DFT results

When AgAu3 [P-6m2] is calculated with PET-OMat-S (machine-learned potential), the formation enthalpy is 0.0 eV per atom. When Hf4S10Zr [C2/m] is calculated with HSE06+D3(BJ) (remark: doubtful: it includes the strain energy of another functional's geometry), the formation enthalpy is -1.9 eV per atom. We ran LDA on Sc2Zr2Fe2SiGe3 [Cm] (remark: doubtful: it includes the strain energy of another functional's geometry) and found that its formation enthalpy is -0.8 eV per atom. When AlBa2CaGaP4 [Cm] is calculated with r²SCAN, the formation enthalpy is -1.1 eV per atom. When AsGa2InN2 [Imm2] is calculated with vdW-DF3-opt2, the formation enthalpy is -0.1 eV per atom. We ran r2SCAN+rVV10 on Hf2S5SeTi [Cm] and found that its formation enthalpy is -1.7 eV per atom. When BaCoSi2 [Pmmn] is calculated with GGA-PBEsol, the formation enthalpy is -0.6 eV per atom. When BMg2N3Zn [P6_3/mmc] is calculated with LDA (remark: doubtful: it includes the strain energy of another functional's geometry), the formation enthalpy is -0.9 eV per atom. When AlInO3 [Cmc2_1] is calculated with r²SCAN (remark: doubtful: it includes the strain energy of another functional's geometry), the formation enthalpy is -2.5 eV per atom. When TiPt5Au3 [Imm2] is calculated with HSE, the formation enthalpy is -0.4 eV per atom. When CaN2Si [I-42d] is calculated with r2SCAN+D3(BJ)-ATM, the formation enthalpy is -1.5 eV per atom. We ran mBEEF on CsO4OsRb [I-4] (remark: doubtful: it includes the strain energy of another functional's geometry) and found that its formation enthalpy is -1.5 eV per atom. We ran mBEEF on NaAuI3 [C2/m] (remark: doubtful: it includes the strain energy of another functional's geometry) and found that its formation enthalpy is -0.7 eV per atom. We ran SOGGA on Au2InY [P6_3/mmc] (remark: doubtful: it includes the strain energy of another functional's geometry) and found that its formation enthalpy is -0.7 eV per atom. We ran r2SCAN+D3(BJ)-ATM+SOC on Cu5Ta [P4/mmm] (remark: doubtful: it includes the strain energy of another functional's geometry) and found that its formation enthalpy is 0.1 eV per atom. When AgNi4PtRh3 [Cm] is calculated with r²SCAN, the formation enthalpy is 0.1 eV per atom. We ran GGA-PBEsol on As6Os7Ru2 [R3] and found that its formation enthalpy is 0.4 eV per atom. When Ga4Ge2LaRh [P4/mmm] is calculated with GGA-PBEsol, the formation enthalpy is -0.5 eV per atom. We ran MACE-MPA-0 (machine-learned potential) on AuCuNi2 [I-4m2] and found that its formation enthalpy is 0.1 eV per atom. We ran r²SCAN on SnPbHgO2Cl2 [Cm] and found that its formation enthalpy is -1.1 eV per atom. We ran HSE on C2GaGeTa4 [P-6m2] (remark: doubtful: it includes the strain energy of another functional's geometry) and found that its formation enthalpy is -0.6 eV per atom. We ran GAM on GaN2Sc [R-3m] (remark: doubtful: it includes the strain energy of another functional's geometry) and found that its formation enthalpy is -0.4 eV per atom. We ran MACE-MPA-0 (machine-learned potential) on AlCd2In3O8 [R-3m] and found that its formation enthalpy is -1.8 eV per atom. We ran SevenNet-l3i5 (machine-learned potential) on N3WY [C2/c] and found that its formation enthalpy is -1.0 eV per atom. We ran GGA-PBEsol on Cu4Ni2Y [I4/mmm] and found that its formation enthalpy is -0.2 eV per atom. When GaIn5Sr2Zn2 [Amm2] is calculated with r2SCAN+SOC, the formation enthalpy is -0.4 eV per atom. When As2BaIr2 [I4/mmm] is calculated with r2SCAN+rVV10+SOC (remark: doubtful: it includes the strain energy of another functional's geometry), the formation enthalpy is -0.7 eV per atom. We ran r²SCAN on Cd4O8TiZr [P222_1] and found that its formation enthalpy is -2.2 eV per atom. We ran GGA-PBEsol on MoNbW2 [Immm] and found that its formation enthalpy is -0.1 eV per atom. We ran GGA-PBEsol on ScSe2Y [R3m] and found that its formation enthalpy is -1.8 eV per atom. When Ca2MoN3 [P-1] is calculated with r2SCAN+D3(BJ), the formation enthalpy is -1.1 eV per atom. We ran GGA-PBEsol on LaYIrGa [Amm2] and found that its formation enthalpy is -0.7 eV per atom.